Crystal	Space group	Theory	Result
Y₁₆BiMo₁₅O₄₈	P1̄	r2SCAN+U	largest local moment 1.70 Bohr magnetons; J_s 0.03 T; energy advantage of parallel spin alignment over the best alternative arrangement -55 meV per magnetic atom
scandium oxybromide	Pmmn	HSE	calculated VBM–CBM gap 4.8 eV